Computed values

N-on-O substitution close to the Al2O3/Al0.25Ga0.75N(0001) heterointerface, Al2O3/Al0.25Ga0.75N interface #2 (N-polar, (000-1)), 1.1 Å on the amorphous Al2O3 side, bonded to 3 Al / TASK (remark: one site in one model; shallow levels aren't counted) / thermodynamically stable charge state for EF at the Al0.25Ga0.75N valence band maximum 1 e / stable defect charge state at EF = EC of Al0.25Ga0.75N -1 e
N dangling bond (backed by two Si) with added F near the interface of Si3N4 on the polar faces of Al0.25Ga0.75N, a-Si3N4, 3.3 Å from interface 1 on metal-polar Al0.25Ga0.75N(0001) / TASK (remark: one site in one model; shallow levels aren't counted; a lower structure may be missing; the passivant doesn't stay bonded at the defect; the defect moves or rebonds away from this site; a nearby site is lower; a lower state of another sort isn't counted) / thermodynamically stable charge state for EF at the Al0.25Ga0.75N valence band maximum 0.00 e / stable defect charge state at EF = EC of Al0.25Ga0.75N -2 e